| crystal | symmetry | case | theory | result |
|---|---|---|---|---|
| Mo2P | P2_1/m | - | DFT-r2SCAN | density ρ 8.32 g/cm³; energy above the lowest-energy combination of other phases 12 meV per atom; E_coh 5.34 eV atom⁻¹; total density of states (TDOS) at EF 0.50 per eV per atom |
| SiSe2 | I-42d | - | DFT-r2SCAN | bulk elastic modulus 25 GPa |
| YCo3B2 | P6/mmm | - | DFT-r2SCAN | net magnetic moment μ 0.0 μB/atom |
| Ta7WSi16 (1 0 5) | I4/mmm | - | DFT-r2SCAN | γ_surf 2.2 J m⁻² |
| Sr2IrTaO6 | I4/m | - | DFT-r2SCAN | calculated VBM–CBM gap 1.8 eV |
| RuPt3 (0001) | R-3m | sites: 2 | RPA, on RPBE's structures | ΔE_ads of CO at the RPA level -0.96 eV |
| Cu2VO3 | Pccm | - | r2SCAN+U | density ρ 4.44 g/cm³ |
| Pt3Te8 (0001) | P-3m1 | - | DFT-r2SCAN | vacuum work function 4.8 eV |
| Nb2Re | I4/mmm | (103) surface | DFT-r2SCAN | γ_surf 2.8 J m⁻² |
| ScP5O14 | Pnma | - | DFT-r2SCAN | elastic shear modulus 34 GPa; Young's modulus 87 GPa |
| HoZnPO | R-3m | - | DFT-r2SCAN | elastic shear modulus 64 GPa; Young's modulus 161 GPa |
| TlGeCl3 | Pna2_1 | carriers: holes | HSE06 with spin-orbit coupling where it matters, at 300 K | m*_DOS,h (HSE06) 0.60 m_0 |